Calculated properties

When the CaNi<sub>3</sub>B<sub>2</sub>(11-21) surface [P6/mmm] (NM calculation) is calculated with DFT-PBEsol, the surface formation energy is 1.77 J m⁻².
When the Pb<sub>6</sub>YTe<sub>7</sub>(10-11) surface [R-3] is calculated with r2SCAN+rVV10, the surface formation energy is 0.32 J m⁻².
We ran DFT-r2SCAN on the (10-12) surface of Re3B4 [P-3m1] and found that its surface formation energy is 3.62 J m⁻².
We ran DFT-r2SCAN on the YPd<sub>5</sub>Hg<sub>2</sub>(114) surface [I4/mmm] and found that its surface formation energy is 1.08 J m⁻².
We ran r2SCAN+D4 on the BiCdO<sub>2</sub>Br(001) surface [Amm2] and found that its surface formation energy is 0.47 J m⁻².
We ran DFT-r2SCAN on the (10-12) surface of ZrMo3O8 [P-3m1] and found that its surface formation energy is 1.57 J m⁻².
We ran DFT-r2SCAN on the (10-17) surface of LiNbO3-type ZnSnO3 [R3c] and found that its surface formation energy is 1.63 J m⁻².
When the Pb<sub>3</sub>InRu<sub>4</sub>O<sub>14</sub>(110) surface [C2] is calculated with DFT-r2SCAN, the surface formation energy is 0.94 J m⁻².
When the (201) surface of LiSrCaMg2AlN4 [P2/m] is calculated with DFT-r2SCAN, the surface formation energy is 1.12 J m⁻².
When the Ir<sub>10</sub>Be<sub>3</sub>Ga<sub>7</sub>(001) surface [P4mm] is calculated with DFT-r2SCAN, the surface formation energy is 1.96 J m⁻².
We ran DFT-r2SCAN on the (111) surface of Si15C12N4 [I-43m] (remark: may be polar) and found that its surface formation energy is 3.91 J m⁻².
When the magnesium sulfide(0001) surface [P6<sub>3</sub>/mmc] is calculated with DFT-r2SCAN, the surface formation energy is 0.33 J m⁻².
We ran DFT-r2SCAN on the LiTa<sub>3</sub>Os<sub>4</sub>(111) surface [I4<sub>1</sub>/amd] and found that its surface formation energy is 3.32 J m⁻².
When the (213) surface of Bi4O4Se3 [Amm2] is calculated with r2SCAN+rVV10, the surface formation energy is 0.58 J m⁻².
When the Ta<sub>4</sub>CN<sub>3</sub>(40-41) surface [P-6m2] is calculated with DFT-r2SCAN, the surface formation energy is 2.95 J m⁻².
When the MnMoN<sub>2</sub>(10-14) surface [P6<sub>3</sub>/mmc] is calculated with DFT-r2SCAN, the surface formation energy is 2.19 J m⁻².
We ran DFT-r2SCAN on the (10-17) surface of Zr5Si2C2N6 [R-3m] and found that its surface formation energy is 2.12 J m⁻².
We ran DFT-r2SCAN on the Os<sub>3</sub>Ir(012) surface [Pmmn] and found that its surface formation energy is 3.47 J m⁻².
We ran DFT-r2SCAN on the RbKSn<sub>2</sub>O<sub>3</sub>(10-17) surface [R-3m] and found that its surface formation energy is 0.41 J m⁻².
When the (10-10) surface of Cu6GaGe [P-6m2] is calculated with DFT-r2SCAN, the surface formation energy is 1.13 J m⁻².
We ran DFT-PBEsol on the La<sub>7</sub>ThTa<sub>7</sub>SiO<sub>32</sub>(321) surface [P1] and found that its surface formation energy is 1.03 J m⁻².
We ran DFT-r2SCAN on the (110) surface of CaPd4Al [Cmmm] and found that its surface formation energy is 1.28 J m⁻².
We ran r2SCAN+rVV10 on the AgHg<sub>2</sub>InS<sub>4</sub>(31-3) surface [Cm] and found that its surface formation energy is 0.41 J m⁻².
We ran DFT-r2SCAN on the LaNi<sub>2</sub>Ga(001) surface [Pmma] (NM calculation) and found that its surface formation energy is 0.70 J m⁻².
When the Li<sub>10</sub>Mg<sub>3</sub>Zn<sub>7</sub>N<sub>10</sub>(105) surface [P-4m2] is calculated with DFT-r2SCAN (remark: may be polar), the surface formation energy is 1.13 J m⁻².
We ran DFT-r2SCAN on the (111) surface of Cs2NaYH6 [Fm-3m] and found that its surface formation energy is 0.29 J m⁻².
We ran r2SCAN+rVV10 on the Rb<sub>4</sub>NaVWO<sub>4</sub>F<sub>8</sub>(010) surface [Cm] and found that its surface formation energy is 0.53 J m⁻².
We ran r2SCAN+rVV10 on the SbAs<sub>3</sub>(100) surface [Cm] and found that its surface formation energy is 0.25 J m⁻².
We ran r2SCAN+rVV10 on the (100) surface of MoZn4In7Sn4Sb15Br [P1] and found that its surface formation energy is 0.56 J m⁻².
We ran DFT-r2SCAN on the Y<sub>3</sub>Ni<sub>2</sub>RhAs<sub>3</sub>(203) surface [Cmcm] (NM calculation) and found that its surface formation energy is 1.35 J m⁻².
When the (213) surface of kesterite Cu2ZnGeS4 [I-4] is calculated with DFT-r2SCAN (remark: may be polar), the surface formation energy is 0.61 J m⁻².
When the Ni<sub>3</sub>Zn<sub>2</sub>Ge<sub>4</sub>(01-11) surface [P-3m1] (NM calculation) is calculated with DFT-r2SCAN, the surface formation energy is 1.05 J m⁻².